crystal & space group & system & method & remark & result & experimental value \\
\hline
V3W5Cu2 & P-1, no. 2 & - & r²SCAN & - & mass per unit volume 13.91 g/cm3; formation energy with respect to competing phases 24 meV/atom; cohesion energy 6.22 eV per atom; DOS at EF 0.46 per eV per atom & - \\
PbZr2O2 & I4/mmm, no. 139 & (105)-oriented surface & GGA-PBEsol & - & surface formation energy 1.06 J/m2 & - \\
Ti2AsF & P4mm, no. 99 & - & r2SCAN+rVV10 & - & net magnetization 0.10 μ_B/atom & - \\
Ti2CuAl3 & P6_3/mmc, no. 194 & - & r²SCAN & - & net magnetization 0.29 μ_B/atom & - \\
Na4Li7Cu3SnTe9 & C2221 & (111) surface & r²SCAN & may be polar & surface formation energy 0.31 J/m2 & - \\
ZnFeIn2Ga2O7N & P3m1, no. 156 & - & r2SCAN+U & - & modulus of rigidity (G) 67 GPa; elastic modulus (E) 180 GPa & - \\
YScZrO5 & P-1, no. 2 & - & r²SCAN & - & average volume per atom 12.6 Å^3/atom & - \\
Ag2CrV3S8 & R3m, no. 160 & - & r2SCAN+rVV10 & - & mass per unit volume 4.37 g/cm3; cohesion energy 4.41 eV per atom; DOS at EF 0.517 per eV per atom & - \\
Ga3ZrO6 & R-3, no. 148 & - & r²SCAN & - & mass per unit volume 5.38 g/cm3; formation energy with respect to competing phases 153 meV/atom; cohesion energy 5.49 eV per atom & - \\
PrCu3ScTc3O12 & P2/c, no. 13 & - & r2SCAN+U+rVV10 & - & formation enthalpy -2.03 eV per atom & - \\
Ag2IrWO6 & P-1, no. 2 & - & PET-MAD, harmonic, on a structure that the potential relaxed and DFT didn't & - & lowest Γ-point optical phonon frequency from a machine-learned potential (negative if imaginary) 10 cm^-1; ω_max(Γ) (MLIP, no LO-TO splitting) 954 cm^-1; lowest phonon frequency at cell-doubling wavevectors from a machine-learning potential (negative if imaginary) 6 cm^-1; MLIP minimum phonon frequency ω_min (negative if imaginary, otherwise 0) 0 cm^-1; highest phonon wavenumber calculated with a machine-learning force field 956 cm^-1; mean phonon frequency ⟨ω⟩ (MLIP) 323 cm^-1 & - \\
ZnSiN2 & R-3m, no. 166 & - & r²SCAN & - & net magnetization 0.00 μ_B/atom & - \\
LiMoCo2B8 & Amm2, no. 38 & - & r²SCAN & - & mass per unit volume 5.32 g/cm3; formation energy with respect to competing phases 123 meV/atom; cohesion energy 5.70 eV per atom; DOS at EF 0.33 per eV per atom & - \\
FeN & P6_3/mmc, no. 194 & - & r²SCAN & - & net magnetization 0.00 μ_B/atom & - \\
TiCo7 & Fm-3m & double counting: fixed, bands: pbesol, kelvin: 600 & PBEsol+DMFT at 600 K with a fixed double counting & - & magnetic-ion share of the DMFT DOS at the gap edge where that share is smaller (0 if gapless or if a wide band sets the gap) 0.00 % & - \\
HBO2 & P2_12_12_1, no. 19 & - & r2SCAN+rVV10 & - & bulk modulus K 78 GPa & - \\
MnRu3As8 & P2/m, no. 10 & double counting: fixed, bands: pbesol, kelvin: 600 & PBEsol+DMFT at 600 K with a fixed double counting & - & magnetic-ion share of the DMFT DOS at the gap edge where that share is smaller (0 if gapless or if a wide band sets the gap) 0.00 % & - \\
CoThCl6 & P4_2/mcm, no. 132 & - & r2SCAN+U+rVV10 & - & average volume per atom 31.9 Å^3/atom & - \\
SnSe7 & P-3m1, no. 164 & - & r2SCAN+rVV10 & - & formation enthalpy -0.04 eV per atom & - \\
Ga4As3N & P-43m & - & r²SCAN & - & average volume per atom 19.4 Å^3/atom & - \\
InSb & R-3m, no. 166 & - & r2SCAN+rVV10 & without spin-orbit coupling & theoretical VBM–CBM gap 0.06 eV & InSb (sphalerite, F-43m): band gap = 0.18 eV (at Γ) \\
In2Ga4O9 & P-3c1, no. 165 & - & r²SCAN & - & formation enthalpy -1.96 eV per atom & - \\
Li3NbO4 & P-1, no. 2 & - & HSE06 & - & theoretical minimum direct band gap 5.92 eV & - \\
Ag2HfGeO5 & C2/m, no. 12 & - & r²SCAN & - & formation enthalpy -1.83 eV per atom & - \\